Within r2SCAN, TaRuNiPt [Pmmm] is found to have a density of 15.78 g/cm³, a mean distance to the nearest neighbour of 2.657 Å, a lattice constant a of 3.723 Å, a lattice constant b of 3.791 Å, a lattice constant c of 3.995 Å and a mean distance from the Ni site to its 12 nearest neighbours of 2.714 Å.